clean α-Al2O3(1-102), surface Al atom (bonded to 5 O, and to S of the adsorbate; level with the adsorbate-free surface's top heavy atom) beside reacted EtSH (split into C2H5S (on Al) and H (on O)), coverage = 0.82/nm2 by PBEsol ΔSCF on r2SCAN+rVV10 geometries (remark: its lab check passed, but had no case like this; other products may be lower) -> ΔEB(Al 2p3/2) relative to the substrate line -0.23 eV